S₄Se₄Sn₃Zr [C2/m], substitutional chlorine impurity at the sulfur site (ClS) (next to 3 Sn), 1 in 8 by HSE06 → energy of substitution -0.59 eV
Al₂As₅BGa₂ [Cm], neutral aluminum antisite on the arsenic site (AlAs) (site 4 of 5), 30-atom cell, from the pure elements by PET-OMat-S (machine-learned potential) → E_form 2.49 eV
AuCo₁₄Ni₁₂ [I4/mmm] by r2SCAN+rVV10 → density of states within about 0.4 eV of the Fermi energy 0.905 states/eV per atom, spin polarization around the Fermi energy -70.40 %, highest spin moment of any atom 1.988 μB
AlCu₂InO₄ [Pmma], neutral vacancy on the indium sublattice (VIn), 32-atom cell, from the pure elements by AM05 (remark: doubtful: it includes the strain energy of another functional's geometry) → E_form 5.42 eV
BiSbSSe2 [Pm] by LDA → formation energy per atom -0.29 eV/atom
C₃Hf₂Zr [P3̄m1] by mBEEF → density of states within about 0.4 eV of the Fermi energy 0.132 states/eV per atom
AgNiO₂, (001)-oriented film, about 7 Å thick (on the ordered crystal's own axes), with Au for the outermost Ag by HSEsol → highest spin moment of any atom 1.137 μB
Nb₃Ta₄V [P4/mmm], substitutional molybdenum impurity at the niobium site (Mo_Nb) (14-fold site), 1 in 12 by r2SCAN+SOC → density of states within about 0.4 eV of the Fermi energy 1.350 states/eV per atom